Computed values

When the gas-phase reaction C2H6 → 2 CH3 is calculated with a collision-limit estimate on ωB97M-V//PBE0-D3(BJ) with Lindemann falloff (remark: not checked against measurements), the upper bound on the rate constant as log10(k/s⁻¹), 300 °C, 100 Pa N2 is -17.4.